DFT results

At the rev-vdW-DF2 level, surface decomposition of SiCl2N(CH3)2* to SiClN(CH3)2* + Cl* on the Si termination of CoSi2(111) shows a Si-Cl distance in the transition state (breaking bond) of 2.95 Å, a magnitude of the transition state's imaginary frequency (rigid slab) of 81 cm-1, a net Bader charge on the adsorbate in the transition state of -0.56 e and a zero-point correction to the forward barrier of -0.04 eV.

According to rev-vdW-DF2, SiClF3* → SiF3* + Cl* on the Si-terminated tetragonal MoSi2(112) surface has a Si-Cl distance in the transition state (breaking bond) of 2.20 Å, a magnitude of the transition state's imaginary frequency (rigid slab) of 72 cm-1, a net Bader charge on the adsorbate in the transition state of -0.42 e and a zero-point correction to the forward barrier of -0.03 eV.